DFT results

## bare Ta(110), ordered monolayer of the phosphonic acid C12H27O3P (R-PO(OH)2 → RPO3H* + ½ H2, R = dodecyl)
rev-vdW-DF2 results
remark: not checked against measurements; a small difference, which magnifies errors
reaction energy ΔE_r per molecule inserted into the monolayer (from 3.72 to 4.35 molecules/nm², negative if downhill): -5.1 eV
reaction energy ΔE_r per molecule inserted into the monolayer (from 4.35 to 5.21 molecules/nm², negative if downhill): -3.0 eV

## formation of CH3O* and H* from CH3OH* on the Ru(0001) slab with EtCp preadsorbed at a surface density of 1.3 nm⁻², A = 1.59 nm²
harmonic transition-state theory on r2SCAN+rVV10//rev-vdW-DF2 results
remark: the same calculation in rev-vdW-DF2 missed its lab check on clean surfaces' barriers
log10 k_fwd (s⁻¹) at 200 °C: 8.5
log10 k_fwd (s⁻¹) at 300 °C: 9.1
log10 k_fwd (s⁻¹) at 400 °C: 9.6
300 °C reverse rate constant per site at unit coverages, log10(k/s⁻¹): 2.5

## bare Si(100), with buckled dimers (p(2×2)) versus amorphous Si3N4 with 4.3 NH2 and 4.3 NH per nm², initial uptake of GeCl4 with no inhibitor, precursor pressure of 10 Pa
transition-state theory on optB88-vdW//r2SCAN+rVV10 (no better than guessing on published processes) results
remark: r2SCAN+rVV10 missed its lab check on sticking probabilities; first steps on ideal surfaces, not a film's selectivity; one patch of a glass that a learned potential made; the slab has a lower form; this approach missed its lab check on selectivity; uptake on bare Si may be too low
log10 uptake rate ratio (bare Si to Si3N4) at 400 °C: 1.5
log10 uptake rate ratio (bare Si to Si3N4) at 500 °C: 1.6
log10 uptake rate ratio (bare Si to Si3N4) at 600 °C: 1.6

## InGaZnO4 in the amorphous phase, O atom (bonded to 1 In and 3 Zn; 2.42 Å from the defect) at an O vacancy (charge 0; the missing O was bonded to 2 In and 1 Zn; nearest metals In at 1.8 Å, In at 1.8 Å, Zn at 2.9 Å, Zn at 3.4 Å and Ga at 3.6 Å)
r2SCAN results
remark: not checked against measurements; a learned potential made the glass; with the core hole its sign may differ
initial-state chemical shift of the O 1s binding energy from its mean in the defect-free film: -0.57 eV
O 1s binding energy shift without final-state effects, relative to the same atom in the absence of the defect: 0.45 eV

## gas-phase dissociation HfCl3(NHtBu)⁻ → HfCl3⁻ + NHtBu
ωB97M-V//ωB97X-D3(BJ) results
remark: not checked against measurements
dissociation energy (T = 0 K): 3.84 eV

## V_O in Ru(0001)/a-Al2O3/Ru(0001), distance to the outermost electrode plane 2.1 Å, interface 1, neighbours: 2 Al, 1 Ru, sheet density 10.5×10¹³ cm⁻²
PBEsol results
remark: one site in one model; not checked against measurements
E^f at E_F of the metal electrode, vs. O2 molecules: 3.68 eV
energy cost of moving oxygen from this site to an interstitial site deep in the electrode (negative when favourable): 4.55 eV
energy change on moving this site's O atom to the closer interface (negative if energetically favorable): 0.72 eV

## H-covered Si(001)-2×1 with unrebonded SB steps, reaction H* + H* → H2(g) (recombinative desorption) at two neighbouring atoms of a step's edge (Si-H and Ge-H), 4.73 nm² cell
rev-vdW-DF2//r2SCAN+rVV10 results
remark: r2SCAN+rVV10 missed its lab check on barriers; a spin crossing wasn't calculated; a state with two lone dangling bonds may have a lower, spin-polarized form; includes a rearrangement after desorption
overall energy barrier including desorption (largest rise from any state to a later one): 1.94 eV

## HfO2 (Pca21), Si on Hf's site next to interstitial H, charge -1, C1 symmetry, local vibrational mode: the highest of 6, mainly a stretch of Si-H
r2SCAN results
harmonic frequency shift on replacing the defect's hydrogen with deuterium: -770.5 cm⁻¹
H/D wavenumber ratio in the harmonic approximation on deuteration of the defect: 1.391
²⁸Si→³⁰Si isotope shift of the harmonic frequency for the defect's Si atom: -2.9 cm⁻¹

## gaseous CF2CFOCF2CF2
ωB97M-V//ωB97X-D3(BJ) results
remark: not checked against measurements
adiabatic electron affinity: 2.10 eV

## an extra H atom in amorphous WN, in one cell, at the highest saddle of the easiest endless path, with nearby atoms N 1.27, N 1.33, W 2.01, W 2.25, W 2.52 Å away, without zero-point energy
r2SCAN results
remark: not checked against measurements; for H in metallic glasses such barriers are mostly above the measured ones; a learned potential made the glass
permeation activation energy (per atom, referenced to gas-phase H2): 1.29 eV
diffusion activation energy: 1.67 eV

## C2H2* dissociation to CHC* + H* at the (0001) surface of cobalt
rev-vdW-DF2 results
remark: not checked against measurements
reaction energy with each species adsorbed separately: 0.25 eV

## AlEt3 adsorbed on TiN(111), with a full layer of O in the places of the next N, and H on one O in three, intact molecule, surface coverage 1.08 nm^-2
r2SCAN+rVV10 in VASP results
remark: not checked against measurements; an idealized termination; counts from the monomer, though the vapour can be largely dimers
adsorbate binding energy E_b (more negative = stronger binding): -1.83 eV

## SiCl3CH3 adsorbed on Ni/Si-terminated NiSi(111)
detailed balance with unit sticking on r2SCAN+rVV10//rev-vdW-DF2 results
remark: the same calculation in rev-vdW-DF2 missed its lab check on binding energies
log10 k_des(200 °C) in s⁻¹: 11.7
log10 k_des(300 °C) in s⁻¹: 12.3
log10 k_des(400 °C) in s⁻¹: 12.8

## Al substituting for Hf in a Pt(111)/monoclinic HfO2(010)/Pt(111) stack, in the m-HfO2 dielectric, 10.5 Å from the terminating plane of the electrode at interface 2, first shell of 7 O, density per area 9.4×10¹³ cm⁻²
HSE06 results
remark: one site in one model; run without spin; a hybrid's energy for a metal is a doubtful reference; not checked against measurements
formation energy at the electrode's Fermi level, against fcc Al and hcp Hf: 3.38 eV

## MoSi2 (I4/mmm), free-standing 0.78 nm thick (001) film, 6 atomic layers, both faces Si-terminated and cut 1.29 Å above the next Mo layer, with 9.7 H atoms/nm² adsorbed in an ordered layer on the top face, 300 K, current along [010], by projection on atomic spheres
r2SCAN results
relative contribution of atomic layer 6 from the top (silicon) to the ballistic conductance: 9.4 %

## Al2O3 (amorphous, 7.2 surface F per nm²), O atom (bonded to H and C; donating an H bond to F) of intact adsorbed HCOOH, adsorbed at an areal density of 0.90/nm²
HSE06 ΔSCF on r2SCAN+rVV10 geometries results
remark: its lab check passed, but had no case like this; one small patch, and a learned potential made the glass; the surface is metastable, as it has a lower form; less sure, as electrons probably drifted into a level that the hole pulls down
O 1s binding energy (referenced to the vacuum level of the adsorbate-free surface, calibrated to one measured line): 541.45 eV
binding energy offset of the oxygen 1s photoemission peak from the substrate's own peak: 3.73 eV

## solid Cu(OAc), chain structure, space group P21/m, 4 formula units per primitive cell
r2SCAN+rVV10//rev-vdW-DF2 results
remark: the same calculation in rev-vdW-DF2 missed its lab check on differences between like compounds; melting and decomposition are ignored; a free molecule has an imaginary mode
log₁₀(P_sat/Pa) at 25 °C: -12.8
log₁₀(P_sat/Pa) at 150 °C: -4.5
log₁₀(P_sat/Pa) at 200 °C: -2.4
log₁₀(P_sat/Pa) at 250 °C: -0.7
T_sub(P_vap = 1 Torr): 638 K

## the reaction BH3* + F* → BH2* + HF* on Ir(111)
harmonic transition-state theory on RPBE//rev-vdW-DF2 results
log10 of the forward rate coefficient in s⁻¹ per surface site at 200 °C, for unit coverages of the reactants: 8.1
log10 of the forward rate coefficient in s⁻¹ per surface site at 300 °C, for unit coverages of the reactants: 9.0
log10 of the forward rate coefficient in s⁻¹ per surface site at 400 °C, for unit coverages of the reactants: 9.6
300 °C reverse rate constant per site at unit coverages, log10(k/s⁻¹): 6.1

## amorphous mixed oxide of indium, gallium and zinc in the atomic proportions 1:1:2, O atom (bonded to 1 In and 2 Ga; 3.20 Å from the defect) at an O vacancy (charge 0; the missing O was bonded to 1 In, 1 Ga and 2 Zn; nearest metals Zn at 1.8 Å, Ga at 2.1 Å, In at 2.5 Å, Zn at 2.6 Å and Zn at 2.9 Å)
HSE06 on r2SCAN geometries results
remark: such values missed their lab check; a learned potential made the glass
¹⁷O quadrupolar coupling constant C_Q: 4.67 MHz

## Ru at the Σ5 (210)[001] symmetric tilt grain boundary in fcc Rh, solute in place of Rh, solute density per area 3.1 nm⁻²
r2SCAN + Landauer transport results
remark: this method missed its lab check on pure metals' clean boundaries; may not be converged
segregation-induced change in GB specific resistance: 0.068 fΩ m²
resistance-area product: 0.377 fΩ m²
1 − T̄ (T̄ = mean electron transmission probability): 47.1 %
areal Landauer conductance: 1.248 ×10¹⁵ S/m²

## amorphous SiO2 with 4.1×10¹⁴ OH/cm², bis(cyclopentadienyl)dihydridomolybdenum adsorbed on a full inhibitor layer of (dimethylamino)trimethylsilane (bound by SiMe3(NMe2) + H* → SiC3H9* + C2H7N; 2.8 per nm²), less one molecule per cell,, supercell area of 1.45 nm²
r2SCAN+rVV10 results
remark: one patch of a glass that a learned potential made; the slab has a lower form
minimum interatomic distance between C of the adsorbed molecule and H of the inhibitor layer: 2.64 Å
precursor Mo height relative to the top of the undisturbed layer (highest heavy atom): 1.5 Å
net charge of the adsorbed molecule by Bader charge analysis: 0.00 e

## NH2/NH-terminated β-Si3N4(0001) with 6.0 NH2 nm⁻² and 6.0 NH nm⁻², N atom (in BCl2H5HfN3; bonded to H, B and Hf; donating an H bond to N) of the adsorbed product of the step Hf-N-H* + BCl3 → Hf-N-BCl2* + HCl (earlier: HfCl4 binds at N-H and loses Cl as HCl, then NH3 replaces the grafted group's Cl with NH2, releasing HCl (three times)), adsorbed at an areal density of 0.67/nm²
r2SCAN ΔSCF on r2SCAN+rVV10 geometries results
remark: not checked against measurements; the product may have lower forms
N 1s binding energy shift relative to N bonded to 3 H in gas-phase NH3: -5.49 eV
N 1s binding-energy shift excluding final-state relaxation, relative to N coordinated to 3 H in gaseous NH3: -2.31 eV
screening contribution to the N 1s binding energy shift with respect to N bound to 3 H atoms in gaseous NH3: -3.18 eV

## Ca7Ni4Sn13 (P4/m), r2SCAN structure
LAK + Boltzmann transport with a constant mean free path results
remark: the same calculation in r2SCAN missed its lab check; so anisotropic that a polycrystal's value can lie far from the mean
Hall carrier density at 295 K from the absolute value of the average Hall coefficient: 0.541 ×10²² cm⁻³
295 K Hall mobility per nm of MFP: 3.96 cm2/V·s

## ScAl (Pm-3m)
PBEsol on rescaled r2SCAN geometries results
formation energy per atom: -0.46 eV atom⁻¹

## diamond-cubic Ge (Fd-3m), substitutional As impurity adjacent to a substitutional As impurity (AsGe–AsGe), at the measured lattice, charge 0, atom: Ge with 3 Ge at 2.44 to 2.46 Å and 1 As at 2.47 Å, 2.5 Å from the defect
HSE06 ΔSCF on r2SCAN geometries results
remark: such values missed their lab check; one k-point can split like atoms by about 0.3 eV
Ge 2p core-level binding energy shift from the defect-free crystal: 0.14 eV

## AlCl3/ZrN(100) adsorption system with a bare substrate, intact molecule, surface coverage 0.73 nm^-2
vdW-DF2 results
remark: the same calculation in r2SCAN+rVV10 missed its lab check; counts from the monomer, though the vapour can be largely dimers
adsorbate binding energy E_b (more negative = stronger binding): -2.78 eV

## amorphous Ta2O5 with 4.7 OH per nm², HfCl4 adsorbed on a full inhibitor layer of (dimethylamino)trimethylsilane (bound by SiMe3(NMe2) + H* → SiC3H9* + C2H7N; 3.9 per nm²), 1.27 nm² cell, gas at 10 Pa
transition-state theory on rev-vdW-DF2//r2SCAN+rVV10 results
remark: not checked against measurements; one patch of a glass that a learned potential made; the slab has a lower form; with estimated vibrations
log10 of the equilibrium fractional coverage by the intact molecule at 250 °C, ignoring reactions: -9.6

## gaseous Zn(CH2SiMe3)Cl⁻, doublet, anion of: chloro(trimethylsilylmethyl)zinc
ωB97X-D3(BJ) results
r(Zn-C) (center to ligand): 2.048 Å
R_Zn–Cl: 2.317 Å
∠C–Zn–Cl: 119 deg

## the first transition state in the aqueous cleavage of the Si-N bond of SiF3-NHSiH3 (a cluster model of silicon nitride) by water (helped by H2SO4), 3 further explicit waters, etchant at 1 mol/L, its parts already together, associative path; at this point: Si-O forms
ωB97M-V/SMD//B3LYP-D4 results
Wiberg bond order (WBO) of the silicon–nitrogen bond to the leaving group: 0.84
intrinsic atomic orbital partial charge on the central silicon atom: 2.01 e
IAO charge on the leaving N: -1.20 e
WBI(Si–O, forming): 0.21

## an isolated pair of neutral Mn and Se atoms, lowest electronic state found, head-on collision, by centre-of-mass energy
scalar-relativistic ωB97M-V results
remark: not checked against measurements
classical turning point at 1 eV: 1.744 Å
classical turning point at 3 eV: 1.662 Å
classical turning point at 10 eV: 1.495 Å
classical turning point at 30 eV: 1.278 Å
classical turning point at 100 eV: 1.016 Å
classical turning point at 300 eV: 0.788 Å

## gaseous SiH2(iBu)⁺, singlet, cation of: dihydrido(isobutyl)silicon
ωB97X-D3(BJ) results
q_Hirshfeld(Si): 0.58 e
charge from Hirshfeld population analysis on each terminal H bound to the central Si: 0.00 e
Hirshfeld charge on the isobutyl ligand: 0.42 e

## MgCl2 (10-14), reaction Mg(en)* + 2 Cl* → Mg vacancy + MgCl2(en)(g) (en = ethylenediamine) at a top Mg atom (originally bonded to 5 Cl), cell area 1.56 nm²
ωB97M-V//r2SCAN+rVV10 results
remark: not checked against measurements
desorption energy of the etching product: 3.12 eV